## A-lanthanum sesquioxide, Br_O defect, site 1a, local environment La: 6, O: 6, mean bond length at the site 2.94 Å
DFT (r2SCAN) results
nearest-neighbor Br-La distance (charge state +1): 2.95 Å
off-centre displacement of the Br atom at charge +1: 0.01 Å